DFT results

DFT-HSE06 run on O-site vacancy in 1:1 In:Ga amorphous oxide (cation atomic ratio), mean over sites, Fermi level at the conduction band minimum, against ½O2 (remark: a learned potential made the glass; not checked against measurements; some of its traps are shallow in r2SCAN, and may ionise in a larger cell) finished: E_f (q = 0) = 3.56 eV
rev-vdW-DF2 run on BHOC(CH3)(CHC(CH3)(O)) adsorbed on Rh(211) (remark: this method missed its lab check; a bond is so stretched that an adsorbate may be little more than its pieces; some starts fell apart, so it may be short-lived) finished: energy of formation from BH₃(g), H₂O(g), CH₄(g) and H₂(g) = 1.29 eV
optB88-vdW//rev-vdW-DF2 run on additional H adatom on Mo(321) already carrying 13.5 H atoms/nm², 1.11 nm² cell (remark: the same calculation in rev-vdW-DF2 missed its lab check on clean surfaces) finished: E_f [reference species: H₂(g)] = -0.36 eV, shift in adsorption energy vs. the clean surface (positive if weaker) = 0.39 eV
r2SCAN+rVV10//rev-vdW-DF2 run on CH₃CH₂CH₂ on (110)-oriented tetragonal MoSi₂ with a mixed Mo/Si terminating layer (remark: the same calculation in rev-vdW-DF2 missed its lab check) finished: E_f (vs. CH₄(g), H₂(g)) = 1.62 eV
HISS run on an O vacancy holding one H in amorphous In-Ga-Zn oxide (In:Ga:Zn = 5:1:6), mean over sites, Fermi level at the conduction band minimum, against ½O2 and ½H2 (remark: a learned potential made the glass; not checked against measurements; some of its traps are shallow in r2SCAN, and may ionise in a larger cell) finished: E_f (q = -1) = 4.72 eV
RPBE//rev-vdW-DF2 run on NH(ads) on TiN(100) with N/Ti termination (remark: the same calculation in rev-vdW-DF2 missed its lab check) finished: E_f (vs. NH₃(g), H₂(g)) = 0.78 eV
RPBE//rev-vdW-DF2 run on adsorbed CHCHCHCHCH on Co(0001) (remark: the same calculation in rev-vdW-DF2 missed its lab check) finished: E_f (vs. CH₄(g), H₂(g)) = 6.73 eV
r2SCAN+rVV10//rev-vdW-DF2 run on adsorbed CH₂ on Si-terminated Mo₃Si(110) (remark: the same calculation in rev-vdW-DF2 missed its lab check) finished: E_f (vs. CH₄(g), H₂(g)) = 0.98 eV
DFT-r2SCAN run on O_i defect in amorphous In-Ga oxide, cation ratio In:Ga = 1:2, at a site where it rests at charge 0 as a peroxide ion, with O bonded to Ga at 1.88 Å, Ga at 2.12 Å, and O bonded to Ga at 2.00 Å, Ga at 2.01 Å, Fermi level at the conduction band minimum, against ½O2 (remark: a learned potential made the glass; not checked against measurements, and a related check on crystals missed; a single hole may be bound too weakly; one site in one model; includes a lasting rearrangement of the glass) finished: E_f (q = -1) = -0.62 eV
r2SCAN+rVV10//rev-vdW-DF2 run on SiH₃(ads) on the mixed Si–Ti termination of C54-TiSi₂(131) (unit cell edges a < b < c) (remark: the same calculation in rev-vdW-DF2 missed its lab check) finished: E_f (vs. SiH₄(g), H₂(g)) = -1.58 eV
RPBE//rev-vdW-DF2 run on Ir(CH₃C(CH₂)CH₃)F₅* on Al–Ir-terminated IrAl(110) (remark: the same calculation in rev-vdW-DF2 missed its lab check) finished: E_form using solid Ir and CH₄, HF and H₂ gases as references = 5.49 eV
r2SCAN+rVV10//rev-vdW-DF2 run on adsorbed COH on Ru(0001) (remark: the same calculation in rev-vdW-DF2 missed its lab check) finished: ΔEf (vs. CH₄(g), H₂O(g), H₂(g)) = 0.95 eV